[DFT-r2SCAN] Sc2IrCo (space group Fm-3m, cubic), V(Co)^{0}, 32-site supercell, all Δμ = 0 relative to the elemental phases: formation energy = 0.81 eV
[DFT-PBEsol] K4RhO5 (space group I4, tetragonal), Fe(Rh), 1/4 substitution (remark: doubtful: two programs disagree under PBEsol): net spin moment of the cell = 13 μB
[DFT-PBEsol] Y6SiSe3S2 (space group C2/m, monoclinic): volume = 22.3 Å³ per atom
[r2SCAN+rVV10] NaNiSO4F (space group C2/c, monoclinic), V(Na)^{0}, 32 atoms per supercell (remark: not the ground state): net spin moment of the cell = 7 μB, largest spin moment on one atom = 1.625 μB